Simulation summary

[HSE06 hybrid DFT] Bi1 Ge1 I6 K1 (P312, No. 149): E_f = -0.8 eV per atom
[DFT-LDA] C14H24Si2 (C2/m, No. 12) (remark: doubtful: it includes the strain energy of another functional's geometry): E_f = -0.1 eV per atom
[SevenNet-0 (machine-learned potential)] As4 W1 (C2/c, No. 15) (remark: doubtful: it relaxed to a cell whose proportions differ from the given one's by over 8%): E_f = 0.0 eV per atom
[r2SCAN meta-GGA] Ag1 Co1 F6 Rh1 (P312, No. 149): E_f = -1.8 eV per atom
[TM] C2 N3 Ti8 (C2/m, No. 12) (remark: doubtful: it includes the strain energy of another functional's geometry): E_f = -1.3 eV per atom
[DFT-LDA] AgIn3As2Te2 (P-4m2) (remark: doubtful: it includes the strain energy of another functional's geometry): E_f = -0.2 eV per atom
[MACE-MPA-0 (machine-learned potential)] Au1 Ca1 Li3 (I4mm, No. 107): E_f = -0.3 eV per atom
[HSE06 hybrid DFT] Si4Se5S (C2/m) (remark: doubtful: it includes the strain energy of another functional's geometry): E_f = -0.1 eV per atom
[DFT (PBEsol)] Ir1 Mg2 O4 (P2/m, No. 10) (remark: doubtful): E_f = -1.7 eV per atom
[HSE06 hybrid DFT] Au2 Pb2 Sc1 Y1 (P3m1, No. 156) (remark: doubtful: it includes the strain energy of another functional's geometry): E_f = -0.6 eV per atom
[r2SCAN meta-GGA] NbMoSiC3 (P3m1), P3m1 order with 36% unlike pairs: E_f = 0.1 eV per atom
[HSE06 hybrid DFT] C2 Ta1 W1 (Imm2, No. 44): E_f = -0.2 eV per atom
[r2SCAN meta-GGA] Fe2 Nb1 Pd8 (C2/m, No. 12): E_f = -0.2 eV per atom
[HSE06 hybrid DFT] Al1 Co1 Mg2 (P63/mmc, No. 194) (remark: doubtful: it includes the strain energy of another functional's geometry): E_f = 0.1 eV per atom
[PET-OMat-S (machine-learned potential)] Br1 Cl5 Cs2 Ru1 (I4mm, No. 107): E_f = -1.4 eV per atom
[DFT-LDA] Co1 Ge1 Ni3 Si1 (P-6m2, No. 187): E_f = -0.4 eV per atom
[DFT (PBEsol)] Cd3 S1 Se5 Zn3 (P3m1, No. 156): E_f = -0.6 eV per atom
[r2SCAN meta-GGA] Au1 Cu4 In3 (P3m1, No. 156): E_f = 0.2 eV per atom
[DFT (PBEsol)] Cu5 Pt3 (I-4m2, No. 119): E_f = -0.1 eV per atom
[PET-OMat-S (machine-learned potential)] Cu2 Ni2 Rh1 Ta1 (Imm2, No. 44): E_f = -0.2 eV per atom
[MACE-MPA-0 (machine-learned potential)] Au1 Ta1 (Cmme, No. 67): E_f = -0.1 eV per atom
[DFT-LDA] Zn2SnSiO6 (R3) (remark: doubtful: it includes the strain energy of another functional's geometry): E_f = -2.1 eV per atom
[PET-OMat-S (machine-learned potential)] As2 Ca3 Cd1 N2 Zn2 (Pm, No. 6): E_f = -0.6 eV per atom
[rev-vdW-DF2] AsS2 (P63/mmc): E_f = 0.2 eV per atom